DFT results

[r2SCAN meta-GGA] Mn9PbPd10 [P4/m]: net magnetization = 0.23 μ_B/atom